HSE12s run on AlSiP3 (001) surface (Pnma), 12.1 Å thick layer finished: computed smallest direct gap = 1.203 eV
HSEsol run on Y4N3 (I4/mmm), (100) surface, 12.2 Å film (remark: doubtful: it includes the strain energy of another functional's geometry) finished: surface formation energy = 1.09 J/m²
hybrid DFT (HSE06) run on AlB2-type TaB2 finished: N(E) within ~0.4 eV of EF = 0.276 states/eV per atom
optB86b-vdW run on TiTaSn, (001) thin film, slab thickness of about 7 Å finished: N(E) within ~0.2 eV of EF = 0.747 states/eV per atom
DFT (r2SCAN) run on Y5Ir4Pd (P4/mmm), neutral V_Ir center (site 1 of 2), supercell size: 40 atoms, reference: pure elements finished: defect formation energy = 1.40 eV
DFT-PBEsol run on Ti3MoRh2 (110) surface (P4/mmm), 6.6 Å thick layer finished: surface formation energy = 2.38 J/m²
hybrid DFT (HSE06) run on Ba2RhPdGa (P4/nmm), Rb_Ba center (10-fold site), 25% Rb-doped finished: N(E) within ~0.4 eV of EF = 0.370 states/eV per atom
DFT (r2SCAN) run on Mg5In4Al (110) surface (P4/mmm), 8.9 Å thick layer finished: mean NN distance = 3.028 Å, slab thickness d between the centres of the outermost atoms = 7.304 Å, shortest nearest-neighbor distance = 2.815 Å
DFT-PBEsol run on Ti2TaSi6 (C222) finished: bulk modulus B0 = 169 GPa
HISS run on TiRu3Al2 (110) surface (P4/mmm), 8.5 Å thick layer finished: computed VBM–CBM gap = 0.00 eV
HISS run on NaMg2InSe4 (100) surface (I-42m), 12.5 Å thick layer (remark: doubtful: it includes the strain energy of another functional's geometry) finished: surface formation energy = 0.62 J/m²
DFT (LDA) run on KClF2 (11-20) surface (R-3m), 8.6 Å thick layer (remark: doubtful: it includes the strain energy of another functional's geometry) finished: surface formation energy = 0.18 J/m²
DFT (r2SCAN) run on ULa2O6 (P-3m1) finished: formation energy from the elements = -3.60 eV atom⁻¹
hybrid DFT (HSE06) run on GeSi8C3 (Pmm2), neutral Si vacancy (site 1 of 5), 24-atom cell finished: N(E) within ~0.4 eV of EF = 0.128 states/eV per atom
mBEEF run on HfSn2Se6 (R-3), nanosheet, layer count 1 finished: ionisation energy = 6.65 eV
DFT-PBEsol run on Cr6N2AsP (I-42m) (remark: doubtful) finished: ΔH_mix relative to Cr3NAs (I4/mcm) and Cr3NP (I4/mcm) = -3.563 meV/atom, νH = 0.262, vL (polycrystal) = 7.613 km s⁻¹, polycrystalline transverse sound velocity = 4.321 km s⁻¹, θD from elastic constants = 651.7 K
vdW-DF-cx run on CaMg4Au2 (001) surface (P4_2/mnm), 4.4 Å thick layer finished: computed VBM–CBM gap = 0.00 eV
r²SCAN+SOC run on Ta3Nb4C7 (R-3m) (remark: doubtful: it includes the strain energy of another functional's geometry) finished: formation energy from the elements = -0.72 eV atom⁻¹
DFT-PBEsol run on In5Al3P7As (R3m), Sn_P center (site 6 of 7), 1-in-28 replacement finished: substitution energy E_sub = 1.63 eV
DFT-PBEsol run on CdZnO2 (Cm), Cu_Cd center (site 2 of 2), 12.5% Cu-doped finished: net spin magnetization integrated over the cell = 1.073 μB, maximum local spin moment = 0.568 μB
DFT-PBEsol run on Zr2PdGa (110) surface (P4/mmm), 6.4 Å thick layer finished: surface formation energy = 1.70 J/m²
BEEF-vdW run on IrAg8 (I4/mmm), neutral V_Ag center (next to 10 Ag and 2 Ir), 27-atom supercell, Ir-rich conditions (remark: doubtful: it includes the strain energy of another functional's geometry) finished: defect formation energy = 1.04 eV
DFT-PBEsol run on Rb2LiAs (Cmcm), Mn_Li center, 1-in-8 replacement finished: substitution energy E_sub = 1.50 eV
DFT (r2SCAN) run on Ni4AuZn3 (Pmma), neutral Au_Zn center (site 2 of 3), periodic cell with 32 atoms finished: average outward breathing displacement of the defect's nearest neighbours = 0.049 Å, greatest distance moved by any host atom = 0.124 Å
HISS run on TiCr2TeS5 (Cm) finished: computed VBM–CBM gap = 0.00 eV
hybrid DFT (HSE06) run on Na2LaReN4 (C2) finished: computed VBM–CBM gap = 2.75 eV
HISS run on Zr2InAl (110) surface (P4/mmm), 4.3 Å thick layer finished: work function Φ = 3.79 eV
DFT-PBEsol run on BaScAgSe3 (P2_1/m) finished: conduction-band effective mass = 0.49 m0
DFT (r2SCAN) run on Sc2SiSe (R-3m) finished: volume per atom = 20.6 Å³ per atom
r²SCAN+SOC run on In2BiTe (Cmcm) (remark: doubtful: it includes the strain energy of another functional's geometry) finished: formation energy from the elements = -0.17 eV atom⁻¹
hybrid DFT (HSE06) run on In3Al2AsSb4 (I-4m2), (100) surface, 6.7 Å film finished: computed smallest direct gap = 0.855 eV
DFT-PBEsol run on Li2MnBr2Cl2 (Pmm2) finished: bulk modulus B0 = 24 GPa